First-principles data

compound	space group	theory	remark	E_f [eV per atom]
HfZrSn2Se8	I-4m2, no. 119	GGA-PBEsol	-	-0.7
RbTaSCl4	C2, no. 5	r2SCAN+D3(BJ)+SOC	-	-1.8
In2STe2	Imm2, no. 44	GGA-PBEsol	-	-0.3
CsRb3Cu2O4	Amm2, no. 38	r2SCAN+rVV10	doubtful: it includes the strain energy of another functional's geometry	-1.1
HfNb2C3	P-3m1	GGA-PBEsol	-	-0.5
YPd6Al	P4/mmm	GGA-PBEsol	-	-0.7
ScLiSSe	R3m, no. 160	r2SCAN meta-GGA	-	-1.9
InBP2	Pmc21, no. 26	MS1	-	-0.1
BaHfSiO5	C2/c, no. 15	OFR2	-	-3.2
Rh10SnPb	C2/m, no. 12	DFT-LDA	-	0.0
Na2La2SSe3	P3m1, no. 156	HSE06 hybrid DFT	-	-2.0
CsZnSb	P63/mmc, no. 194	MS2	doubtful: it includes the strain energy of another functional's geometry	-0.4
Sc3NiCu2	P4/mmm	GGA-PBEsol	-	-0.3
LuCoF6	R-3, no. 148	GGA-PBEsol	-	-2.8
VSiC2	R3m, no. 160	HSE06 hybrid DFT	doubtful: it includes the strain energy of another functional's geometry	0.0
In2GeBi2	C2/m, no. 12	GGA-PBEsol	doubtful	0.1
Hf2Sn	P63/mmc	r2SCAN+SOC	-	-0.3
Ti6Ga2P	P-62m	HSE06 hybrid DFT	doubtful: it includes the strain energy of another functional's geometry	-0.7
Zr2NiZn	P4/mmm, no. 123	SevenNet-0 (machine-learned potential)	-	-0.3
ordered Ba0.5Ca0.5F	R-3m, no. 166	r2SCAN meta-GGA	-	-3.1
Cs2KRbPt2C4	Cm, no. 8	PET-OMat-S (machine-learned potential)	-	-0.1
K3RbAg2Sb2	Pm, no. 6	r2SCAN+D4	doubtful: it includes the strain energy of another functional's geometry	-0.5
L12 AuAg3	Pm-3m, no. 221	PET-MAD-S 1.6 (machine-learned potential)	-	0.0
GaSiS	R-3m, no. 166	optPBE-vdW	-	-0.5